Calculated properties

formula & symmetry & case & theory & calculated minimum vertical band gap [eV] \\
\hline
Y$_{2}$SSe$_{2}$ & #166 & at the lattice parameters of Bi$_{2}$SSe$_{2}$ & DFT-LDA & 2.121 \\
In$_{2}$Al$_{3}$As$_{2}$Sb$_{3}$ & #160 & - & optB86b-vdW & 0.147 \\